## RuCoNi2Si8 (R-3m), at 6 GPa
r2SCAN+rVV10+SOC results
DOS within ~0.4 eV of EF: 0.234 states/eV per atom

## ordered HgBeSe₀.₅Te₁.₅ (P3m1, #156), (101̄0) in-plane biaxial strain of +2.4%, no out-of-plane cell relaxation
DFT-r2SCAN results
average nearest-neighbor distance: 2.569 Å
shortest Be–neighbor distance in the first coordination shell: 2.476 Å
longest Be–neighbour distance in the first coordination sphere: 2.607 Å

## C₁₈H₁₆N₂O₄ (P1̄, #2), 1.5 GPa
rVV10 results
remark: without LO-TO splitting
ω_max(Γ): 3141 cm⁻¹

## Cr₈Sn (I4/mmm, #139)
PET-OMat-S (machine-learned potential) results
remark: without LO-TO splitting
ω_max(Γ): 315 cm⁻¹

## Zn₂SiO₄-V (Imma, #74)
DFT-HSE06 results
calculated direct band gap: 4.323 eV
expt.: Zn2SiO4 (willemite, R-3): band gap = 5.4 eV

## PtV₂S₆ (C2/m, #12), +1% uniaxial deformation along [010]
rVV10 results
mean atomic volume: 18.3 Å³/atom

## LiIrGe₂O₆ (R3, #146)
HISS results
calculated direct band gap: 3.353 eV

## C₄H₁₀O (P1, #1), 3 GPa
rVV10 results
remark: doubtful
ΔV/V0: -13.53 %

## PbRu₂S₆ (P3̄1m, #162), 6 GPa
DFT-r2SCAN results
lattice parameter along the a axis: 6.478 Å
lattice parameter c: 4.413 Å
crystal density: 6.229 g/cc
average nearest-neighbor distance: 2.370 Å
shortest Ru–neighbor distance in the first coordination shell: 2.343 Å
longest Ru–neighbour distance in the first coordination sphere: 2.343 Å

## Ta₆MoCo₅ (Immm, #71)
SevenNet-0 (machine-learned potential) results
remark: not the ground state; without LO-TO splitting
ω_max(Γ): 158 cm⁻¹

## Si₂H₇NS (Cc, #9)
TASK results
remark: doubtful
directionally averaged hole effective mass (harmonic mean): 1.937 m_0

## Mg₂YSbO₆ (R3, #146), strained +3.6% in shear between [0001] and [11̄00]
DFT-PBEsol results
E_strain: 3.903 meV atom⁻¹
shearing stress: 2.941 GPa

## ordered SnSe₀.₅Te₀.₅ (Cm, #8), +1% uniaxial deformation along [100]
MS0 results
remark: doubtful: the gap is so narrow that the bands may be inverted
electron effective mass m*: 0.18 m_0

## K₂UO₄ (I4/mmm, #139)
DFT-HSE06 results
calculated direct band gap: 4.140 eV
directionally averaged hole effective mass (harmonic mean): 4.255 m_0

## MnCuS₂ (R3̄m, #166)
PET-OMat-S (machine-learned potential) results
E_f: -0.40 eV per atom

## CaLaRu4Ge4 (P4/mmm)
DFT-r2SCAN results
DOS within ~0.2 eV of EF: 0.447 states/eV per atom
isotropic shear modulus μ (Hill approximation): 60.63 GPa
polycrystalline Young's modulus (Hill): 155.2 GPa
C11: 216.8 GPa
C12: 91.48 GPa
C13: 74.64 GPa